## ScAg<sub>2</sub>In<sub>4</sub> [P4/mmm]
HISS results
density of states within about 0.2 eV of the Fermi level: 0.300 states/eV per atom

## H<sub>4</sub>SnP<sub>2</sub>F<sub>2</sub> [C2/m]
vdW-DF3-opt2 results
mean electron effective mass: 0.27 electron masses

## Nb<sub>4</sub>InAlC<sub>2</sub> [P-6m2]
r²SCAN results
resistivity at 300 K: 23.9 μΩ cm

## Fr<sub>2</sub>AgScBr<sub>2</sub>Cl<sub>4</sub> [I4/mmm]
PBE0 results
calculated smallest direct gap: 5.369 eV

## MgCd<sub>2</sub>S<sub>2</sub>Te [P3m1], +4.5% biaxial strain in the (0001) plane
LDA results
volume: 27.3 Å³ per atom

## Cs<sub>2</sub>MoOBr<sub>5</sub> [I4mm], -1.5% biaxial strain in the (001) plane
PBEsol+SOC results
largest spin moment on one atom: 0.798 μB
largest orbital moment on one atom, in size: 0.023 μB

## Y<sub>4</sub>Ga<sub>2</sub>N [I4/mmm]
r²SCAN results
formation energy: -0.97 eV per atom

## ordered Mg<sub>0.75</sub>Cd<sub>0.25</sub>O [Pmmm]
HSE results
calculated band gap: 3.29 eV